r2SCAN+rVV10 with HSE06 band edges run on triclinic ordered GeSe0.75S0.25 (space group P-1, #2), phosphorus at an interstitial site, an ordered alloy (remark: a lower state may be missing) finished: ZPL energy for electron capture by the +2 charge state = 1.27 eV, lattice relaxation energy for electron capture by the +2 charge state = 0.26 eV, ⟨ħω⟩ (e⁻ capture, initial q = +2) = 21 meV, HR factor S, lower limit (e⁻ capture, charge state +2) = 12.0, classical ΔE_b for nonradiative electron capture at charge +2 = 1.01 eV, emission FWHM at 300 K for electron capture in charge state +2 = 0.28 eV
binary-encounter-Bethe (BEB) theory on G0W0 levels//ωB97X-D3(BJ) run on gaseous CF3SF5, name: trifluoromethylsulfur pentafluoride (remark: not checked against measurements) finished: electron energy E_max at peak ionization cross section = 121 eV
r2SCAN-D4//ωB97X-D3(BJ) run on the gas-phase protolysis Hf(CH3O)3F + CH3OH → Hf(CH3O)4 + HF (remark: the same calculation in ωB97M-V missed its lab check on activation energies; the saddle lies below the separated products) finished: enthalpy of the singlet transition state relative to the separated reactants at 298 K = -4.0 kJ/mol
PBEsol on HSE06 geometries run on wurtzite ZnO (space group P63mc), Ag on Zn's site next to Li on Zn's site, charge 0, spin 1, about Cs symmetry, nucleus: Zn with 4 O at 1.95 to 2.01 Å, 3.26 Å from the atom with the most spin finished: quadrupole coupling constant of ⁶⁷Zn = 10.2 MHz, net spin within the atom's Voronoi cell = 0.012 electrons